DFT results

With r2SCAN with HSE06 band edges, we obtain for bismuth incorporated on the indium sublattice (BiIn) in rhombohedral IGZO [R3m] (remark: a charge may not be stable; such peaks were too low in GaN) a PL band maximum ħω_max for radiative capture of a CBM electron in charge state +2 of 0.71 eV.
Calculations on Cu on B's site in h-BN [P63/mmc] with r2SCAN+rVV10 with HSE06 band edges (remark: such peaks were too low in GaN; this method missed its lab check on levels) yield a luminescence peak if a centre of charge -1 captures a hole radiatively of 2.72 eV.
Calculations on nickel incorporated on the scandium sublattice (NiSc) in monoclinic ScAl7N8 [Cm] (alloy with ordered site occupancies) with r2SCAN with HSE06 band edges (remark: such peaks were too low in GaN; this method missed its lab check on levels) yield a luminescence peak if a centre of charge -1 captures a hole radiatively of 2.35 eV.
With r2SCAN with HSE06 band edges + a polaron self-interaction correction, we obtain for zirconium incorporated on the aluminum sublattice (ZrAl) in YAG (yttrium aluminium garnet) (16a site, CN = 6 (O), d_avg = 1.92 Å) (remark: such peaks were too low in GaN; this method missed its lab check on levels) a luminescence peak if a centre of charge 0 captures a hole radiatively of 4.23 eV.
With r2SCAN with HSE06 band edges + a polaron self-interaction correction, we obtain for silver incorporated on the aluminum sublattice (AgAl) in monoclinic InAl7N8 [Cm] (ordered-alloy cell, site 2a, N coordination number 4, mean interatomic distance to these N atoms 1.91 Å) (remark: such peaks were too low in GaN) a PL band maximum ħω_max for radiative capture of a CBM electron in charge state -1 of 1.29 eV.
Calculations on platinum incorporated on the tungsten sublattice (PtW) in 2H-tungsten(IV) selenide with r2SCAN+rVV10 with HSE06 band edges (remark: such peaks were too low in GaN) yield a luminescence peak if a centre of charge -1 captures a hole radiatively of 0.71 eV.
With r2SCAN with HSE06 band edges, we obtain for gallium incorporated on the tantalum sublattice (GaTa) in ferroelectric lithium metatantalate [R3c] (remark: such peaks were too low in GaN) a PL band maximum ħω_max for radiative capture of a CBM electron in charge state +3 of 2.38 eV.
Calculations on nickel incorporated on the aluminum sublattice (NiAl) in zinc blende aluminium arsenide with r2SCAN with HSE06 band edges (remark: such peaks were too low in GaN; this method missed its lab check on levels) yield a PL band maximum ħω_max for radiative capture of a CBM electron in charge state 0 of 1.01 eV.